HNMe2 adsorbed on fluorinated monoclinic HfO2(-111), with 18.3 F per nm² (molecularly adsorbed at 0.76 per nm²) was studied in r²SCAN+rVV10 (remark: the surface is metastable, as it has a lower form; a bond of the surface opens), where its deformation energy of the surface equals 0.74 eV, its deformation energy of the adsorbate equals 0.08 eV, its interaction energy of the deformed adsorbate and surface equals -2.25 eV and its nonlocal dispersion term of the adsorption energy equals -0.37 eV.
Hg on Ga's site in β-Ga2O3 [C2/m] (on the Ga site with 6 O neighbours at a mean 2.00 Å, net spin 2 μB at charge +1 and 1 μB at charge 0) was studied in HISS + one-dimensional multiphonon theory with HSE06 coupling (remark: the host also self-traps holes; depends on where the coupling is taken; such values missed their lab check badly, and real capture can be far faster), where its direct multiphonon capture cross-section at 300 K (hole capture at charge 0) equals 2.9e-16 cm².
Within optB88-vdW//rev-vdW-DF2, CuAl(110) surface [No. 12] (outer planes as cut: Cu/Cu/Cu/Al at depths of 0.0/0.4/0.8/1.0 Å, axes: 12.1 × 4.1 × 6.9 Å) (remark: not checked against measurements) is found to have a work function of 4.61 eV.
Within RPBE//rev-vdW-DF2, the reaction ScCp2* + AlH(CH3)2Cl* → Sc(CH3)Cp2* + AlH(CH3)Cl* on Al/Sc-terminated Al3Sc(111) (remark: only an estimate, as no saddle converged) is found to have an activation barrier from the separately adsorbed reactants of 1.01 eV.
Ir<sub>3</sub>Si<sub>5</sub> [No. 14] was studied in rev-vdW-DF2, where its shortest Ir-Ir distance equals 2.906 Å, its shortest Ir-Si distance equals 2.340 Å and its shortest Si-Si distance equals 2.535 Å.
Within harmonic transition-state theory on rev-vdW-DF2, the reaction Pt(CH3)(Cp)* → Pt(CH3)* + (Cp)* on Si-terminated PtSi(011) (axes b < a < c) (remark: this method missed its lab check on barriers; the surface itself rearranges) is found to have a log10 of the forward rate constant in s⁻¹ (200 °C) of 9.6, a log10 of the forward rate constant in s⁻¹ (300 °C) of 10.4 and a log10 of the forward rate constant in s⁻¹ (400 °C) of 11.0.
Ge<sub>Al</sub> in CuAu-ordered Ga<sub>0.5</sub>Al<sub>0.5</sub>As (ordered alloy, elemental reference states for all atomic chemical potentials) was studied in DFT-HSE06 (remark: not checked against measurements), where its formation energy with Fermi level in mid gap equals 1.43 eV, its most stable charge with Fermi level in mid gap equals 1 e, its formation energy with Fermi level at valence band top (charge +1) equals 0.50 eV and its formation energy with Fermi level at valence band top (charge 0) equals 2.26 eV.
Within optB88-vdW//rev-vdW-DF2, the surface reaction CCHCHC* + O* ⟶ CCHCC* + OH* on the W(110) slab (remark: not checked against measurements) is found to have a reaction energy (each species adsorbed separately) of 1.32 eV.
the gas-phase dissociative ionization e⁻ + Ru(C6H6)(cod) → Ru(cod)⁺ + C6H6 + 2 e⁻ (cod: 1,5-cyclooctadiene) was studied in r²SCAN-D4//ωB97X-D3(BJ) (remark: not checked against measurements), where its thermochemical threshold energy at 0 K equals 8.54 eV.
Within scalar-relativistic ωB97M-V, a pair of neutral Ne and Co atoms in vacuum (lowest state found, E(AB) − E(A) − E(B)) (remark: not checked against measurements) is found to have an interaction energy (0.45 Å apart) of 731.0 eV, an interaction energy (0.5 Å apart) of 524.3 eV, an interaction energy (0.6 Å apart) of 290.3 eV, an interaction energy (0.7 Å apart) of 174.3 eV, an interaction energy (0.8 Å apart) of 109.5 eV and an interaction energy (0.9 Å apart) of 69.06 eV.
a pair of neutral V and Tl atoms in vacuum (collision treated classically, repulsive wall only, lowest state found, as a function of relative translational energy) was studied in scalar-relativistic LDA (remark: not checked against measurements), where its momentum-transfer cross section (at 100 eV) equals 4.73 Å², its momentum-transfer cross section (at 300 eV) equals 2.92 Å², its momentum-transfer cross section (at 1000 eV) equals 1.61 Å² and its momentum-transfer cross section (at 3000 eV) equals 0.871 Å².
anti-rutile Ti<sub>2</sub>N was studied in DFT-r2SCAN (remark: not checked against measurements), where its squared Drude plasma energy (along a) equals 9.87 eV² and its squared Drude plasma energy (along c) equals 27.0 eV².
Within r²SCAN+rVV10//rev-vdW-DF2, the surface reaction CHNH(ads) → HCN(ads) + H(ads) on ScSi(010) with mixed Sc/Si termination (c < a < b) (remark: the same calculation in rev-vdW-DF2 missed its lab check) is found to have an activation barrier from the adsorbed reactant of 1.61 eV.
Within rev-vdW-DF2//r²SCAN+rVV10, the reaction ZnCl2(py)* + 2 H* (on O) → Zn vacancy holding 2 H + ZnCl2(py)(g) (py = pyridine) at a top Zn atom (originally bonded to 3 O) on wurtzite-type ZnO(10-10), clean surface (1.34 nm² supercell) (remark: not checked against measurements; a state may be metastable) is found to have a desorption energy of the etch product of 2.71 eV.
Within LDA on r²SCAN+rVV10 geometries, a short-circuited metal-ferroelectric-metal capacitor of P4mm PbTiO<sub>3</sub>(001) with SrO-terminated SrRuO<sub>3</sub>(001) as the metal (abrupt interfaces, cubic perovskite SrRuO<sub>3</sub> strained to match a single-domain, TiO<sub>2</sub>-terminated film of 17 cation planes, biaxial film strain -2%) (remark: the same calculation in HSE06 missed its lab check; sensitive to spin; carriers spilled into the film in r2SCAN+rVV10, so barriers and fields reflect a pinned band edge, not the interface) is found to have an electron barrier (interface that the polarization points away from) of 1.40 eV, an electron barrier (interface that the polarization points toward) of -0.47 eV, a hole barrier (interface that the polarization points away from) of 0.16 eV and a hole barrier (interface that the polarization points toward) of 2.02 eV.
Within r²SCAN + dilute-defect thermodynamics, Re2Al [I4/mmm] (0.2 at.% excess Re) (remark: this method missed its lab check on diffusion in compounds; a lower path may exist) is found to have an effective activation energy at 300 °C of diffusion by the Al antisite-vacancy pair, formation plus migration (along c) of 9.34 eV, an effective activation energy at 300 °C of diffusion by the divacancy, formation plus migration (along c) of 9.54 eV, an effective activation energy at 300 °C of diffusion by the Al interstitial, formation plus migration (along c) of 9.72 eV and an effective activation energy at 300 °C of diffusion by the Re interstitial, formation plus migration (along c) of 8.66 eV.
Within r²SCAN with spin–orbit coupling + Boltzmann transport with a constant relaxation time, La<sub>3</sub>TiBi<sub>5</sub> [No. 193] (r²SCAN geometry) (remark: the same calculation in r2SCAN missed its lab check on Hall coefficients for a constant mean free path; without dispersion, so weakly bound layers or chains may lie too far apart; the mean Hall coefficient's sign depends on the scattering that is assumed; so anisotropic that a polycrystal's value can lie far from the mean) is found to have an ordinary weak-field Hall coefficient at 295 K (negative if electron-like) (field along a) of 4.65 ×10⁻¹⁰ m³/C, an ordinary weak-field Hall coefficient at 295 K (negative if electron-like) (field along c) of 22.0 ×10⁻¹⁰ m³/C and an ordinary weak-field Hall coefficient at 295 K (negative if electron-like) (averaged over directions) of 10.4 ×10⁻¹⁰ m³/C.
Within DLPNO-CCSD(T)/CBS//B3LYP-D4 plus ωB97M-V/SMD solvation, Ge-Si bond breaking by F⁻(aq) in SiGe modeled as a GeF<sub>3</sub>-SiH<sub>3</sub> cluster (3 additional explicit water molecules, 1 M etchant, associative mechanism) (remark: this method missed its lab check; no saddle was found, so a constrained structure stands in for it; in ωB97M-V/SMD it lies below a neighboring minimum, so is no barrier from that side) is found to have a Gibbs energy of the first transition state relative to the separated reactants (Ge-F forms, 25 °C) of 35.9 kJ/mol.
rock-salt-structured MgO with Mg-site Be substitution (1 in 16 f.u.) ((001) film clamped to the lattice of TiN, space group Cm, pseudocubic axes a ≤ b, single domain at 0 K and fixed strain) was studied in DFT-PBEsol (remark: the same calculation in r2SCAN+rVV10 missed its lab check; r2SCAN+rVV10 misses the rise in permittivity seen in real (Be,Mg)O films), where its lowest principal static permittivity equals 10.2, its middle principal static permittivity equals 10.4 and its highest principal static permittivity equals 11.0.
Within CCSD(T)//PBE0-D3(BJ), the gas-phase reaction AlMe2(CF3) → AlMe(CF3) + Me (remark: not checked against measurements) is found to have a bond dissociation enthalpy at 298 K of 348.7 kJ/mol.
Within DFT-HSE06, Cu on Ti's site in rhombohedral BaTiO3 [R3m] is found to have a distance from the Cu atom to its nearest neighbour, O (charge -1) of 1.98 Å, a displacement of the Cu atom from the lattice site (charge -1) of 0.11 Å, a distance from the Cu atom to its nearest neighbour, O (charge -2) of 2.04 Å, a displacement of the Cu atom from the lattice site (charge -2) of 0.11 Å, a distance from the Cu atom to its nearest neighbour, O (charge -3) of 2.13 Å and a displacement of the Cu atom from the lattice site (charge -3) of 0.04 Å.
Within DFT-r2SCAN, an O atom (bonded to 1 In and 2 Zn; 1.61 Å from the defect) at an O vacancy holding two H (charge +2; as one H on metal and a hydroxyl; the missing O was bonded to 2 In and 1 Ga; nearest metals Ga at 1.7 Å, In at 2.1 Å, Zn at 3.2 Å, In at 3.3 Å and Zn at 3.4 Å) in In-Ga-Zn oxide (amorphous, 5:1:6 metal atomic ratio) (remark: such values missed their lab check; a learned potential made the glass) is found to have a quadrupole coupling C_Q of ¹⁷O of 3.21 MHz and a field-gradient asymmetry η of 0.69.
Within ωB97X-D3(BJ), gaseous TaCl2 (name: tantalum dichloride) (remark: a ground state's spin is unsure) is found to have a zero-point energy of 0.051 eV.
(Ca, Hf) co-doped layered hexagonal AlN with 8.33% Ca and 8.33% Hf on the cation sites, layers held flat (σ = 0, single SQS configuration, Al<sub>40</sub>Ca<sub>4</sub>Hf<sub>4</sub>N<sub>48</sub>) was studied in HSE06 on r²SCAN+rVV10 geometries (remark: not checked against measurements), where its highest filled level relative to the wurtzite phase's (aligned at the anions) equals 0.66 eV and its lowest empty level relative to the wurtzite phase's (aligned at the anions) equals 0.19 eV.
the O_N–V_Al complex at the 180° domain wall parallel to (11-20) in wz-AlN (migration of an armchair inversion boundary held planar, one defect pair per 107 Å² of wall, overall charge -2, nonpolar parent-cell positions (0.333, 0.667, 0) and (-0.333, 0.333, 0)) was studied in r²SCAN on r²SCAN+rVV10 geometries (remark: not checked against measurements), where its barrier for the same area of wall without the defect equals 2.048 eV.
Within ωB97M-V//ωB97X-D3(BJ), the gas-phase dissociation AlMe3(NCMe)⁻ → AlMe2(NCMe) + CH3⁻ (NCMe: acetonitrile) (remark: not checked against measurements) is found to have a dissociation energy at 0 K of 3.58 eV.
Within DFT-r2SCAN, the 14 non-hydroxyl O atoms (those within 4 Å of the defect) at interstitial H (charge +1; as a hydroxyl; nearest metals Ga at 2.5 Å, Ga at 2.6 Å, In at 2.7 Å, Ga at 2.7 Å and In at 2.9 Å) in amorphous InGaO_x (In/Ga = 1/2) (remark: not checked against measurements; a learned potential made the glass; includes a lasting rearrangement of the glass; without the cell's charged background, about 0.2 eV higher per unit of positive charge) is found to have a mean initial-state O 1s binding-energy shift (relative to the same atoms without the defect) of 0.20 eV.
Within transition-state theory on ωB97M-V//r²SCAN+rVV10, the reaction Ru(chd)(CO)3 → Ru(chd)(CO)2* + CO (Ru(chd)(CO)3 = tricarbonyl(1,3-cyclohexadiene)ruthenium) at a full inhibitor layer of bis(dimethylamino)dimethylsilane (bound by SiMe2(NMe2)2 + H* → SiC4H12N* + C2H7N; 2.1 per nm²) on amorphous SiO2 with 4.1 OH per nm² (1.45 nm² cell, gas at 10 Pa) (remark: not checked against measurements; one patch of a glass that a learned potential made; the slab has a lower form; with estimated vibrations) is found to have a log10 of the rate constant of the reaction from the adsorbed state in s⁻¹ (250 °C) of -4.6.
GaAs:Se (F-43m, N_Se = 6.9×10²⁰ cm⁻³, 3.12% of As sites) (neutral dopants on a regular lattice, r2SCAN cell of the dopant-free crystal, SOC off) was studied in LAK on r²SCAN geometries (remark: the same calculation in HSE06 missed its lab check; the sampled k-points may miss some valleys), where its Fermi level above the valence band edge equals 1.975 eV, its rise of the absorption edge equals 0.612 eV, its optical effective mass of the electrons equals 0.219 m_e and its unscreened plasma energy equals 2.08 eV.
the reaction Al(CH3CH(CH2)CH3)3* → Al(CH3CH(CH2)CH3)2* + CH3CH(CH2)CH3* on Al-terminated θ-CuAl2(001) was studied in harmonic transition-state theory on optB88-vdW//rev-vdW-DF2 (remark: the same calculation in rev-vdW-DF2 missed its lab check on barriers; no saddle, as the path falls straight to the products), where its log10 of the forward rate constant in s⁻¹ (200 °C) equals 10.4, its log10 of the forward rate constant in s⁻¹ (300 °C) equals 10.7, its log10 of the forward rate constant in s⁻¹ (400 °C) equals 11.0, its log10 of the backward rate constant in s⁻¹ (300 °C, per site at unit coverages) equals 7.3 and its log10 of the reaction probability per collision from the gas (300 °C) equals 0.0.
Within ωB97M-V//ωB97X-D3(BJ), the gas-phase dissociation ZnEt(OH) → ZnEt + OH (remark: not checked against measurements) is found to have a bond dissociation energy at 0 K of 4.32 eV.
The reaction SnCl4(g) → SnCl3* + Cl* (dissociative adsorption) at neighbouring atoms of two dimers in one row (bare Ge and bare Ge) on otherwise H-passivated Si(001)-2×1 surface (2.36 nm² supercell) was studied in r²SCAN+rVV10, where its zero-point correction to the reaction energy (from the separated reactants to the product) equals 0.03 eV.